Compound, Symmetry, Functional, Result
HfZr2TiO8, "Pm, monoclinic", LDA, computed minimum direct band gap 3.025 eV
NiCo2Sn2, "P3m1, trigonal", LDA, density of states within about 0.2 eV of the Fermi energy 0.921 states/eV per atom